DFT results

| crystal | case | functional | remark | relaxation energy (charge -1, from the geometry of charge -2) [eV] | Huang Rhys factor (charge -1, from the geometry of charge -2) | effective phonon energy (charge -1, along the -1/-2 configuration coordinate) [meV] | relaxation energy (charge -2, from the geometry of charge -1) [eV] | Huang Rhys factor (charge -2, from the geometry of charge -1) | effective phonon energy (charge -2, along the -1/-2 configuration coordinate) [meV] |
|---|---|---|---|---|---|---|---|---|---|
| m-hafnia | V<sub>O</sub>-V<sub>O</sub> associate, at O sites with 4 Hf neighbors (average 2.20 Å) and 4 Hf neighbors (average 2.20 Å), spin moment 1 μB in the -1 charge state and 0 μB in the -2 charge state | DD-r²SCAN | the spin is unsure; a lower electronic state was found; such values missed their lab check | 0.65 | 17 | 28 | 0.62 | 16 | 27 |